Simulation summary

rupture of the Si–N linkage upon HF2⁻ attack on SiF3–NHSiF3 (a molecular model of silicon nitride) in aqueous media, 1 M etchant, 3 more waters treated explicitly, associative channel by PBE0-D3(BJ)/SMD//B3LYP-D4 (remark: this method missed its lab check; a structure keeps a stray imaginary mode) -> Gibbs free energy change from the separated reactants to the fourth intermediate (an adduct) at 25 °C -40.5 kJ/mol
the aqueous cleavage of the Si-N bond of Si(NH2)F2-N(SiH3)2 (a cluster model of silicon nitride) by H2PO4⁻, 3 further explicit waters, etchant at 1 mol/L, associative path by PBE0-D3(BJ)/SMD//B3LYP-D4 (remark: this method missed its lab check) -> Gibbs free energy change from the separated reactants to the fourth intermediate (an adduct) at 25 °C -32.5 kJ/mol, Gibbs free energy of TS5 (H transfer) relative to the separated reactants at 25 °C -18.4 kJ/mol, Gibbs free energy of the fifth intermediate (adduct) relative to the separated reactants at 25 °C -30.3 kJ/mol, G(TS6, Si-N breaking) − G(separated reactants) at 25 °C -9.8 kJ/mol, free energy of the product complex with respect to the isolated reactants at 25 °C -55.8 kJ/mol